Calculated properties

Sn3PtS3Se5 (space group P3m1, #156), substitutional bismuth impurity at the tin site (Bi_{Sn}) (site 2 of 3), site fraction 1/9 by DFT (LDA) (remark: doubtful: it includes the strain energy of another functional's geometry) -> substitution energy 0.72 eV
Mo3VS5Se3 (space group P3m1, #156) by PBEsol+DMFT -> largest lasting moment of a d shell in the paramagnet 0.514 μB, largest instantaneous moment of a d shell 1.845 μB
Pd7Ag5 (space group Pmm2, #25), neutral silver vacancy (V_{Ag}) (next to 5 Ag and 7 Pd), 36-atom simulation cell, Pd-rich chemical potentials by DFT-r2SCAN -> formation energy 1.21 eV
Ag2ZnAlTe4 (space group C2, #5) by optB88-vdW -> density of states within about 0.4 eV of the Fermi level 0.522 states/eV per atom
Cs2PtF6 (11-20) surface (space group P-3m1, #164), 9.3 Å thick film by DFT-PBEsol -> surface energy 0.30 J/m2
Zr2MoAu (space group P4/mmm) by PET-OMAD-S (machine-learned potential) -> formation energy -0.37 eV/atom
Hf2NbMoC4 (space group R3m) by DFT-r2SCAN -> formation energy -0.73 eV/atom
TiHf2TaSe8 (space group C2/m, #12) by r2SCAN+D3(BJ) -> mean distance from Hf to its 6 nearest neighbours 2.645 Å
SrCuO2 (space group Cmcm), Hf substituting for Cu, 1 in 8 by DFT-HSE06 (remark: doubtful: the cells may differ in a second way, such as a distortion that only some of them made, so their differences needn't come from the stated change) -> substitution energy -6.11 eV
Sc10In3Sb3 (space group P-62m, #189) by rMS-RPBEl -> density of states within about 0.4 eV of the Fermi level 0.759 states/eV per atom
Y3Zn2Ga (space group C2/m, #12) by DFT (LDA) -> density of states within about 0.4 eV of the Fermi level 0.801 states/eV per atom
LaCo2 (space group P6/mmm, #191), substitutional lutetium impurity at the lanthanum site (Lu_{La}), site fraction 1/8 by DFT-PBEsol -> lattice constant a 3.865 Å, lattice constant c 4.135 Å, mean distance from the doped site to its 12 nearest neighbours 2.995 Å, change in volume per atom -1.805 %